First-principles data

When the magnesium–vacancy complex (Mg$_{Zn}$–v$_{Zn}$) in zincite (zinc monoxide) (charge 0, spin 1, about C1 symmetry, nucleus: Zn with 4 O at 1.93 to 2.01 Å, 3.97 Å from the atom with the most spin) is calculated with PBEsol on HSE06 geometries (remark: the isotropic part lacks core polarization), the isotropic ⁶⁷Zn hyperfine coupling a is -7.27 MHz and the axial ⁶⁷Zn hyperfine coupling b (A∥ = a + 2b) is 1.07 MHz.

We ran HSE on the hafnium–vacancy complex (Hf$_{In}$–v$_{Ga}$) in InGaZnO$_{4}$ (indium gallium zinc oxide) (P2/m) (Ga and Zn ordered in rows, charge -1, spin 1/2, on the In site with 6 O at a mean 2.19 Å, about C1 symmetry, nucleus: Zn with 4 O at 1.95 to 2.00 Å, 1.96 Å from the atom with the most spin, the lower in isotropic coupling's size of 2 such) (remark: the isotropic part lacks core polarization) and found that its isotropic ⁶⁷Zn hyperfine coupling a is -17.8 MHz and its axial ⁶⁷Zn hyperfine coupling b (A∥ = a + 2b) is -1.86 MHz.